Calculated properties

Ti4TaV3C4 [R3m], Mg substituting for Ti (site 2 of 2), 1 in 8 | AM05 (remark: doubtful: it includes the strain energy of another functional's geometry) | energy of substitution: 1.94 eV
pyrite-type O₂Ru, Si_Ru, sublattice concentration 1/8 | DFT-r2SCAN | energy of substitution: -2.78 eV
MgHgZn2S4 [I-42m], P substituting for S, 1 in 16 | optB88-vdW (remark: doubtful: it includes the strain energy of another functional's geometry) | energy of substitution: 2.57 eV
AlAs₇Ga₅In [Cm], S_As (site 7 of 7), sublattice concentration 1/21 | DFT-HSE06 (remark: doubtful: it includes the strain energy of another functional's geometry) | energy of substitution: 0.89 eV
Na5InO4 [Pmmn], F substituting for O (site 1 of 2), 1 in 16 | DFT (LDA) (remark: doubtful: it includes the strain energy of another functional's geometry) | energy of substitution: -0.69 eV
NiSi₂Zr [Cmcm], Co_Ni, sublattice concentration 1/8 | SOGGA (remark: doubtful: it includes the strain energy of another functional's geometry) | energy of substitution: -0.07 eV
BaPt2In [P63/mmc], Rb substituting for Ba, 1 in 8 | optPBE-vdW (remark: doubtful: it includes the strain energy of another functional's geometry) | energy of substitution: 1.86 eV
AlPtZn₂ [P6₃/mmc], Ge_Al, sublattice concentration 1/8 | DFT-PBEsol | energy of substitution: 0.78 eV